DFT results

formula & symmetry & method & formation energy [eV per atom] \\
\hline
Fe3Ga & I4/mmm & r²SCAN & -0.09 \\
CsTl2MgF5 & Immm & r²SCAN & -2.78 \\
La3Mg11 & Immm & r²SCAN & -0.07 \\
MoZn3 & P63/mmc & r²SCAN & -0.02 \\